Calculated properties

Crystal, Symmetry, System, Method, Result
Cd2SnSiP4, I-4, +1.2% biaxial strain in the (110) plane, mBEEF, computed minimum direct band gap 1.577 eV
LaCu4In, F-43m, +2% biaxial strain in the (001) plane, PET-OMat-S (machine-learned potential), wavenumber of the lowest-lying optical phonon at the Brillouin zone centre (negative if imaginary) 92.77 cm-1
MgMn2P2, P-3m1, -, r2SCAN meta-GGA, total magnetic moment per atom 1.11 μB/atom
CsGdO2, "P63/mmc, hexagonal", -, RS-DDH, maximum local spin moment 6.843 Bohr magnetons
Nb2Si3C5, R3m, -, DFT (PBEsol), DOS within ~0.2 eV of E_F 0.431 states/eV per atom
ordered SnS0.4Se0.6, "R-3m, rhombohedral", lattice parameters set to Pb5S2Se3 values, PET-OMAD-S (machine-learned potential), wavenumber of the lowest-lying optical phonon at the Brillouin zone centre (negative if imaginary) -67.42 cm-1
D019 Ti3Sn, -, -, r2SCAN+SOC, atomic volume 17.8 Å^3/atom
TlAlPAs, "P-4m2, tetragonal", -, PET-MAD-S 1.6 (machine-learned potential), atomic volume 25.1 Å^3/atom